Q: What does r2SCAN + T-matrix and Boltzmann transport give for Se at the Ge position in zinc-blende GeSi (space group F4̄3m, no. 216) (ordered approximant, net defect charge +2 e, e-ph scattering omitted) (remark: this method missed its lab check on dopants that give free carriers; the real, disordered material conducts heat much less well)?
A: The defect density threshold for 10% suppression of κph at room temperature is 2.9e+19 cm⁻³ and the defect density threshold for 50% suppression of κph at room temperature is 3.7e+20 cm⁻³.

Task: estimate the HSE06 (partly with r2SCAN force constants) + T-matrix and Boltzmann transport result for interstitial P in cubic BAs (space group F-43m) (charge -1, no free-carrier scattering) (remark: the same calculation in r2SCAN missed its lab check on dopants that give free carriers; from a small supercell, whose images affect the defect strongly).
Answer: defect density threshold for 10% suppression of κph at room temperature 3.5e+17 cm⁻³ and defect density threshold for 50% suppression of κph at room temperature 3.6e+18 cm⁻³

Q: What does HSE06 (partly with r2SCAN force constants) + T-matrix and Boltzmann transport give for Fe at the Si position in 4H-SiC (4H, Si h-site, charge state 0, isotropic average) (remark: the same calculation in r2SCAN missed its lab check; from a small supercell, whose images affect the defect strongly)?
A: The defect density threshold for 10% suppression of κph at room temperature is 8.1e+18 cm⁻³ and the defect density threshold for 50% suppression of κph at room temperature is 1.6e+20 cm⁻³.

Q: What does PBEsol (partly with r2SCAN force constants) + T-matrix and Boltzmann transport give for La at the In position in bixbyite In₂O₃ (space group Ia3̄, no. 206) (neutral defect on the C2 indium site) (remark: the same calculation in r2SCAN missed its lab check)?
A: The defect density threshold for 10% suppression of κph at room temperature is 8.5e+19 cm⁻³.

Task: estimate the HSE06 (partly with r2SCAN force constants) + T-matrix and Boltzmann transport result for Pd at the Al position in sapphire (Al₂O₃) (+1 charge state, excluding phonon scattering by free carriers, isotropic average) (remark: the same calculation in r2SCAN missed its lab check on dopants that give free carriers; the defect's scattering is probably a little low).
Answer: defect density threshold for 10% suppression of κph at room temperature 4e+19 cm⁻³ and defect density threshold for 50% suppression of κph at room temperature 6.4e+20 cm⁻³

Q: What does r2SCAN + T-matrix and Boltzmann transport give for Ru at the Ga position in zinc-blende GaAs (q = +1, no scattering by free electrons or holes) (remark: this method missed its lab check on dopants that give free carriers; the defect's scattering is probably a little low)?
A: The defect density threshold for 10% suppression of κph at room temperature is 5.5e+19 cm⁻³ and the defect density threshold for 50% suppression of κph at room temperature is 8.9e+20 cm⁻³.

Task: estimate the HSE06 (partly with r2SCAN force constants) + T-matrix and Boltzmann transport result for Cr at the Ga position in ZnInGaO₄ (space group R3m, no. 160) (ordered host, defect charge +1, spin moment 2 μB per defect, carrier scattering of phonons omitted, direction-averaged) (remark: the same calculation in r2SCAN missed its lab check on dopants that give free carriers; the defect's scattering is probably a little low; leaves out scattering by the defect's spin or reorientation; the real, disordered material conducts heat much less well).
Answer: defect density threshold for 10% suppression of κph at room temperature 2.9e+20 cm⁻³

Task: estimate the PBEsol (partly with r2SCAN force constants) + T-matrix and Boltzmann transport result for interstitial B in zinc-blende AlAs (space group F-43m) (charge +1, no free-carrier scattering) (remark: the same calculation in r2SCAN missed its lab check on dopants that give free carriers; the defect's scattering is probably a little low; from a small supercell, whose images affect the defect strongly; rough, as a distortion around the defect is nearly unstable; rough, as it relaxed to another structure than r2SCAN's; that move may be an artifact of one k-point).
Answer: defect density threshold for 10% suppression of κph at room temperature 2.6e+18 cm⁻³ and defect density threshold for 50% suppression of κph at room temperature 5e+19 cm⁻³

Task: estimate the HSE06 (partly with r2SCAN force constants) + T-matrix and Boltzmann transport result for Y at a substitutional site in C (space group Fd3̄m, no. 227) (uncharged, spin magnetic moment 1 μB) (remark: the same calculation in r2SCAN missed its lab check; leaves out scattering by the defect's spin or reorientation; from a small supercell, whose images affect the defect strongly; rough, as an atom is too loosely held to be harmonic).
Answer: defect density threshold for 10% suppression of κph at room temperature 1e+18 cm⁻³ and defect density threshold for 50% suppression of κph at room temperature 1.3e+19 cm⁻³

Q: What does PBEsol (partly with r2SCAN force constants) + T-matrix and Boltzmann transport give for Ge at the In position in ZB InP (q = +1, no scattering by free electrons or holes) (remark: the same calculation in r2SCAN missed its lab check on dopants that give free carriers; the defect's scattering is probably a little low)?
A: The defect density threshold for 10% suppression of κph at room temperature is 1.1e+19 cm⁻³ and the defect density threshold for 50% suppression of κph at room temperature is 1.8e+20 cm⁻³.

Q: What does HSE06 (partly with r2SCAN force constants) + T-matrix and Boltzmann transport give for Ge on Mg's site in MgO (space group Fm-3m) (neutral) (remark: the same calculation in r2SCAN missed its lab check)?
A: The defect density threshold for 10% suppression of κph at room temperature is 3e+19 cm⁻³ and the defect density threshold for 50% suppression of κph at room temperature is 4.8e+20 cm⁻³.

Task: estimate the PBEsol (partly with r2SCAN force constants) + T-matrix and Boltzmann transport result for Cr at the B position in cubic BN (defect charge +1, spin moment 2 μB, phonon-electron scattering not included) (remark: the same calculation in r2SCAN missed its lab check on dopants that give free carriers; the defect's scattering is probably a little low; leaves out scattering by the defect's spin or reorientation; from a small supercell, whose images affect the defect strongly).
Answer: defect density threshold for 10% suppression of κph at room temperature 3.3e+18 cm⁻³ and defect density threshold for 50% suppression of κph at room temperature 6.5e+19 cm⁻³